formula & space group & method & result \\
\hline
Co$_{2}$V$_{2}$O$_{7}$ (cobalt pyrovanadate) & P$\bar{1}$ & r2SCAN meta-GGA & largest atomic moment 2.46 μB; magnetisation 0.00 T; lead of parallel spins over the best other order -9 meV per magnetic atom \\
MnNi$_{23}$Sn$_{8}$ & Amm2 & r2SCAN meta-GGA & largest atomic moment 3.59 μB; magnetisation 0.13 T; size of the spin polarisation at Fermi level 8 %; lead of parallel spins over the best other order 4 meV per magnetic atom \\